compound  system  method  remark  net atomic charge of hafnium in the Hirshfeld scheme [e]  net Hirshfeld charge per cyclopentadienyl (Cp) ligand [e]  net charge on each F atom from Hirshfeld population analysis [e]  Hirshfeld spin population on the Hf atom  Hirshfeld spin population on each cyclopentadienyl ligand  Hirshfeld spin population on each F atom
gaseous HfCp2F2⁻  doublet, anion of: bis(cyclopentadienyl)difluorohafnium  ωB97X-D3(BJ)  more diffuse functions might bind the anion more; the ion is at best metastable  0.49  -0.38  -0.37  0.44  0.25  0.04